{"formula": "Zr2W3Os", "sg": "No. 166", "case": "(11-26) surface plane", "xc": "r2SCAN", "E_surf [J m-2]": 3.16}
{"formula": "Ni7Cu4Si", "sg": "No. 47", "xc": "r2SCAN", "remark": "the magnetic order is undecided", "net magnetic moment μ [μB/atom]": 0.16}
{"formula": "AgHg2InS4", "sg": "No. 8", "xc": "r²SCAN+rVV10", "cell volume per atom [A^3/atom]": 24.9}
{"formula": "Pm2Cd3F12", "sg": "P-3", "xc": "r²SCAN+rVV10", "B0 [GPa]": 119}
{"formula": "Sc3Ti3N5", "sg": "No. 11", "case": "dilute Cu solute", "xc": "r2SCAN", "solution energy of Cu [eV]": 3.23, "solution enthalpy ΔH_sol of Cu at the solid solubility limit [eV]": 3.30, "change in crystal volume on incorporating a single copper impurity [Å³]": 11.3, "ΔH_sol(saturation) − ΔH_sol(elemental reference) [eV]": 0.07}
{"formula": "ZnBe(CN2)2", "sg": "I212121", "case": "(110) surface", "xc": "r2SCAN", "E_surf [J m-2]": 0.39}
{"formula": "CsNb2AsSe2", "sg": "No. 187", "xc": "r²SCAN+rVV10", "B0 [GPa]": 85}
{"formula": "Ti5W2O16", "sg": "No. 12", "xc": "r²SCAN+rVV10", "crystallographic density Dx [g cm⁻³]": 5.16, "formation energy ΔEcp relative to the most competing phases [meV atom⁻¹]": 49, "E_coh [eV/atom]": 6.75, "DOS at the Fermi level [per eV per atom]": 0.04}